Calculated properties

Within r2SCAN ΔSCF on r2SCAN+rVV10 geometries, a C atom (bonded to O and Co, and to 3 Mo of the surface; one of 4 alike) of intact adsorbed dicobalt hexacarbonyl tert-butylacetylene on clean Mo(110) (coverage = 0.65/nm2) (remark: not checked against measurements; partly dissociated, with a bond stretched by over 18%) is found to have a core-level C 1s binding-energy shift (relative to C bonded to O and Co in gaseous CCTBA, a mean over 6 such atoms, after adding the adsorbate-free surface's work function) of -3.98 eV, an initial-state part of the C 1s shift (relative to C bonded to O and Co in gaseous CCTBA, a mean over 6 such atoms, after adding the adsorbate-free surface's work function) of -0.60 eV and a final-state (screening) part of the C 1s shift (relative to C bonded to O and Co in gaseous CCTBA, a mean over 6 such atoms, after adding the adsorbate-free surface's work function) of -3.38 eV.